DFT results

| compound | space group | theory | average volume per atom [Å3/atom] |
|---|---|---|---|
| TiNbRu4NiAl3 | No. 38 | PET-OMat-S (machine-learned potential) | 14.1 |